Calculated properties

Calculations on AuMgLaGe₂ in No. 119 with r2SCAN yield an EFG tensor eigenvalue Vzz for La of 3.86 ×10²¹ V/m², an asymmetry parameter η of the La EFG tensor of 0.00, a La quadrupolar coupling constant CQ (absolute value) of 19.2 MHz, a highest NQR transition frequency for La of 4.12 MHz, an EFG tensor eigenvalue Vzz for Mg of -0.82 ×10²¹ V/m² and an asymmetry parameter η of the Mg EFG tensor of 0.00.
With r²SCAN+rVV10, we obtain for C₁₀H₁₇N₃PbS₂ in No. 2 a minimum N–H interatomic distance of 1.01 angstrom, a minimum H–C interatomic distance of 1.08 angstrom, a nearest-neighbour spacing d(C–C) of 1.39 angstrom, a minimum C–S interatomic distance of 1.76 angstrom and a minimum N–Pb interatomic distance of 2.53 angstrom.
With r²SCAN+rVV10, we obtain for PaBi₃Tl₃Se₈ in No. 166 a net spin moment of 0.00 μB per atom.
With r²SCAN+rVV10, we obtain for Nb₃PoBr₇ in No. 156 a conduction-band effective mass parallel to the ab plane of 9.5 m_0 and an effective mass of electrons along the crystallographic c axis of 1.2 m_0.
Calculations on Zr₅Sc₅Sb₆ in No. 38 with r2SCAN yield a volume of 22.8 Å³/atom.
Calculations on Ti₄InCuSe₈ in No. 160 with r2SCAN yield a net spin moment of 0.00 μB per atom.
With r2SCAN, we obtain for Ca₂OTe in No. 129 a shear modulus of elasticity of 20.1 GPa, an E-modulus of 53.9 GPa, a Poisson's ratio ν of 0.34, a mass per unit volume of 4.05 g/cm³, a K of 55.8 GPa and a universal anisotropy index A^U of 14.
Calculations on CaCuP2 in Fmm2 with r2SCAN yield a bandwidth of hyperbolic dispersion of 0.36 eV and an average imaginary part of the interband relative permittivity (800–2500 nm) of 16.
Calculations on PtPd₅La₂ in No. 55 with r2SCAN yield a reflectivity at 450 nm of 51 %, a reflectivity at 550 nm of 52 %, a reflectivity at 633 nm of 50 % and a reflectivity at 650 nm of 49 %.
With r2SCAN, we obtain for GaRhCe in No. 62 a d(log moment)/d(log volume) of 1.65 and a K of 81.4 GPa.
With r2SCAN, we obtain for Y2IrPtSi4 in Amm2 an occupation n_4d per Y atom of 2.1, a centroid of the occupied Y 4d PDOS (EF = 0) of -2.75 eV, an occupation n_5d per Ir atom of 8.1, a centroid of the occupied Ir 5d PDOS (EF = 0) of -3.65 eV, an occupation n_5d per Pt atom of 8.9 and a centroid of the occupied Pt 5d PDOS (EF = 0) of -4.78 eV.
With r²SCAN+rVV10, we obtain for indium(II) telluride in No. 83 a resistivity × MFP, worst axis of 345 ×10⁻¹⁶ Ω m².